{"compound": "SiMeCl3 adsorbed on bare Ge(100), with buckled dimers (p(2×2))", "system": "undissociated, 0.78 molecules/nm²", "method": "RPBE-D3//r2SCAN+rVV10", "remark": "the same calculation in r2SCAN+rVV10 missed its lab check; at best metastable, as a reacted form is lower in r2SCAN+rVV10", "ΔE_ads (negative means binding) [eV]": -0.41}